Simulation summary

Formula	Symmetry	Method	Result
triclinic C11H9ClN4O4	P-1	r2SCAN+rVV10	average electron effective mass 24.00 m₀
tetragonal Ag4Al3MgSr2	P-4m2	r2SCAN	hyperbolic window width 0.00 eV; mean interband ε″ (800–2500 nm) 32
tetragonal Ca4In16Ni3	P4/mmm	r2SCAN	3d-projected electron count per Ni site in the occupied bands 8.9; barycentre of the filled part of the Ni 3d band referenced to the Fermi energy -1.93 eV; 5s-projected electron count per In site in the occupied bands 1.2; barycentre of the filled part of the In 5s band referenced to the Fermi energy -5.56 eV; 5p-projected electron count per In site in the occupied bands 2.2; barycentre of the filled part of the In 5p band referenced to the Fermi energy -3.06 eV
Ba4CuNb3O12	Im-3m	r2SCAN shifted to the HSE06 gap	static refractive index n(0) 2.39; high-frequency dielectric constant ε_∞ 5.74; real part of the complex refractive index at 589 nm 2.64; direct optical absorption onset E_onset at 1 μm⁻¹ 1.57 eV; computed E_onset − E_g 0.33 eV; direct optical absorption onset E_onset at 10 μm⁻¹ 2.54 eV